Computed values

Calculations on the recoil ejection of HfCl from the surface of rearranged form of bare monoclinic HfO2(001), then modified (O replaced by 2 Cl: 0.9 per nm²) (kick along the outward normal to the group HfCl as a whole, which has 4 Hf-O bonds to the surface and whose Hf lies 1.77 Å below the highest atom, 1.06 nm² cell at 0 K, one trajectory after a recoil of 20.65 eV, the departing fragment being the kicked atoms with any ligands that hung on them, less any that have broken away) with r2SCAN molecular dynamics (remark: may be off, as the trajectory didn't conserve energy well) yield a retarding force on the leaving fragment at 13.51 fs of 5.59 eV/Å, a retarding force on the leaving fragment at 26.5 fs of 5.90 eV/Å, a retarding force on the leaving fragment at 39.99 fs of 6.08 eV/Å, a retarding force on the leaving fragment at 53.78 fs of 5.74 eV/Å, a retarding force on the leaving fragment at 73.38 fs of 4.74 eV/Å and a retarding force on the leaving fragment at 93.4 fs of 1.99 eV/Å.